First-principles data

When a SrSi contact on Si (111), with Cl segregation is calculated with r2SCAN, the γ_int is -0.46 J/m2.

When ZrPt3 on InGaP2(001) is calculated with r2SCAN, the γ_int is 0.76 J/m2.

When Nb5Te4 on β-Ga2O3(001) is calculated with r2SCAN, the γ_int is -0.02 J/m2.

We ran r2SCAN on a HfNi₂Ga contact on β-Ga₂O₃ (2̄01) and found that its γ_int is -0.58 J/m2.

When a WIr₃ contact on CdS (101̄0) is calculated with r2SCAN, the γ_int is 1.60 J/m2.

When a NiSi₂ contact on Si (100), with N segregation is calculated with r2SCAN, the γ_int is 0.69 J/m2.

When an YGe contact on SiGe (100) is calculated with r2SCAN, the γ_int is 0.81 J/m2.

When a Mg₃La contact on α-Ga₂O₃ (112̄0) is calculated with r2SCAN, the γ_int is -5.85 J/m2.